According to r²SCAN+rVV10, trigonal Br₃I₄Nb₃Se (space group P3m1) has a density of states effective mass for electrons of 5.2 m₀, an electron effective density of states (Nc) at 300 K of 3e+20 per cm³, an energy separation between the two lowest conduction bands of 0.72 eV, a m_h* of 6.8 m₀, a valence band DOS mass of 15 m₀ and a 300 K effective density of valence-band states N_V of 1.4e+21 per cm³.
According to r²SCAN+rVV10, monoclinic CaS₄TlV (space group P2₁/m) has a density of states effective mass for electrons of 1.7 m₀, an electron effective density of states (Nc) at 300 K of 5.6e+19 per cm³, an energy separation between the two lowest conduction bands of 0.20 eV, a m_h* of 1.1 m₀, a valence band DOS mass of 3.2 m₀ and a 300 K effective density of valence-band states N_V of 1.4e+20 per cm³.